Calculated properties

- wurtzite-type Al0.86Sc0.14N(0001) capacitor with Ta-terminated TaN(111) electrodes at zero bias, 8-cation-layer film, minority cations ordered in zigzag chains, rocksalt TaN electrodes strained to the film lattice, monodomain with sharp interfaces, at the contact where P points toward the electrode: r2SCAN+rVV10 (remark: not checked against measurements; an electrode reconstructed) distance between the film's outermost cation plane and the first electrode plane 2.67 Å, out-of-plane buckling of the electrode's atomic layer adjacent to the film 0.43 Å, areal Bader charge density of the nearer half of the electrode -2.73 e/nm², average atoms-in-molecules (AIM) charge q(N) of the film's outermost nitrogen -2.33 e, height of the film's outermost N atom relative to its last cation plane -0.11 Å
- h-BN in P63/mmc, O on N's site next to O on N's site, at the measured lattice, charge 0, C1 symmetry: r²SCAN mean bond length d_O–B over 2 bonds of the defect O whose shortest bond to B is the longer of the two 1.382 Å, average O–B bond length (2 bonds) for the defect O atom closer to its nearest B 1.385 Å, net spin magnetic moment 0 μB